First-principles data

Sr2TeF2 in I4/mmm, substitutional N impurity at the Te site; DD-RSH-CAM; transition level above valence band (+2/+1) 0.42 eV; transition level below conduction band (+2/+1) 3.47 eV; transition level above valence band (+1/-1) 2.50 eV; transition level below conduction band (+1/-1) 1.39 eV
half-Heusler ScPtSb in F-43m, interstitial H; r2SCAN with HSE06 band edges; transition level above valence band (+1/-1) 0.23 eV; transition level below conduction band (+1/-1) 0.71 eV
Ti3O3N2 in Cmcm, N vacancy; DD-RSH-CAM; transition level above valence band (+3/+1) 2.31 eV; transition level below conduction band (+3/+1) 0.93 eV
tetragonal BaMoO4, substitutional Nb impurity at the Mo site; r2SCAN with HSE06 band edges; transition level above valence band (+2/+1) 0.93 eV; transition level below conduction band (+2/+1) 4.66 eV; transition level above valence band (0/-1) 1.82 eV; transition level below conduction band (0/-1) 3.77 eV
4H-AlN, substitutional P impurity at the N site, on the 2a site, fractional coordinates 0, 0, 0.31; r2SCAN with HSE06 band edges; transition level above valence band (+3/+2) 0.13 eV; transition level below conduction band (+3/+2) 5.18 eV; transition level above valence band (+2/+1) 0.51 eV; transition level below conduction band (+2/+1) 4.79 eV; transition level above valence band (+1/0) 1.18 eV; transition level below conduction band (+1/0) 4.13 eV
calcite-type ScBO3 in R-3c, substitutional Si impurity at the B site; r2SCAN with HSE06 band edges; transition level above valence band (+1/0) 4.83 eV; transition level below conduction band (+1/0) 1.46 eV; transition level above valence band (0/-1) 4.89 eV; transition level below conduction band (0/-1) 1.41 eV
Zn2SnSiN4 in Pmn21, N vacancy, on the 2a site, fractional coordinates 0, 0.68, 0.33; DD-RSH-CAM; transition level above valence band (+2/+1) 0.47 eV; transition level below conduction band (+2/+1) 2.54 eV
Bi2MgO5 in Pbca, interstitial H; DD-RSH-CAM (remark: further charges may be stable); transition level above valence band (+1/-1) 1.93 eV; transition level below conduction band (+1/-1) 0.46 eV